Calculated properties

r2SCAN ΔSCF gives an O atom (neighbours Ga at 1.80 Å (which has 4 O), Ga at 1.94 Å (5 O), Zn at 1.99 Å (3 O); 3.05 Å from the defect) at interstitial H (charge -1; as H on metal; nearest metals Zn at 1.7 Å, Zn at 1.8 Å, Zn at 3.5 Å, Ga at 3.6 Å and In at 3.7 Å) in low-density non-crystalline InGaZnO4 (mass density 5.24 g/cm³) (remark: not checked against measurements; a learned potential made the glass; usually not the lowest form at this charge; includes a lasting rearrangement of the glass; without the cell's charged background, about 0.2 eV higher per unit of positive charge) an O 1s core-level binding energy shift relative to the O average in the defect-free film of -0.26 eV.